MS-PBEl predicts that orthorhombic Sr2CuSO2 (Immm, #71) (remark: doubtful: it includes the strain energy of another functional's geometry) has an enthalpy of mixing ΔH_mix from the Immm end members Sr2CuO3 and Sr2CuS3 of 224.5 meV atom⁻¹.